Calculated properties

## (311)-oriented WTa surface (space group Fd-3m), 5.8 Å film
HISS results
remark: doubtful: it includes the strain energy of another functional's geometry
surface energy: 3.96 J m-2

## beta-MoGe2, Au dopant on a Ge site (Au(Ge)), 1 in 18
DFT (PBEsol) results
substitutional energy: 1.76 eV

## Li2InSbSe4 (space group I-4m2), (100) surface, 8.4 Å film
DFT (PBEsol) results
surface energy: 0.30 J m-2

## (110)-oriented Si2C surface (space group I41/amd), 8.0 Å film
HSE03 results
density of electronic states g(E) within roughly 0.2 eV on either side of the Fermi level: 0.121 states/eV per atom

## (11-20)-oriented La3P2 surface (space group R-3m), 4.1 Å film
r²SCAN+SOC results
WF: 2.26 eV

## Al4GaPAs4 (space group Imm2)
DFT (PBEsol) results
E_f: -0.43 eV atom⁻¹

## PdPtHf4 (space group P4/mmm)
r2SCAN meta-GGA results
unit-cell parameter a: 3.285 Å
cell parameter along the c axis: 10.71 Å

## (110)-oriented AlTiZr2 surface (space group Fm-3m), 4.8 Å film
HSEsol results
magnetization M: 1.00 Bohr magnetons per atom

## TiAl (space group P3m1), neutral Al interstitial, 40-atom cell, Al-rich
MS-B86bl results
remark: doubtful: it includes the strain energy of another functional's geometry
formation energy: 3.00 eV

## Nb8Au (space group I4/mmm), (100) surface, 4.8 Å film
r2SCAN meta-GGA results
WF: 3.60 eV

## AlNiRh2 (space group Fm-3m)
DFT (PBEsol) results
density of electronic states g(E) within roughly 0.2 eV on either side of the Fermi level: 1.074 states/eV per atom
mean Fermi speed: 2.235 10⁵ m/s
near-E_F spin polarization: -49.65 %
Voigt–Reuss–Hill shear modulus: 68.45 GPa
Young's modulus E in the Hill approximation: 186.3 GPa
single-crystal elastic constant C11: 251.0 GPa

## Al5Cu3Ir2 (space group C2/m)
r²SCAN+SOC results
calculated VBM–CBM gap: 0.00 eV